Calculated properties

[DFT-HSE06] sodium tantalate (NaTaO3) [Cmmm]: crystal density = 6.521 g/cm3, mean nearest-neighbour distance = 2.075 Å, lattice parameter along the a axis = 5.682 Å, unit cell dimension b = 11.54 Å, cell parameter along the c axis = 3.912 Å, average nearest-neighbor distance at the 12-coordinate Na site = 2.856 Å [measured: NaTaO3 (Pnma): density = 7.127 g/cm³ (single crystal)]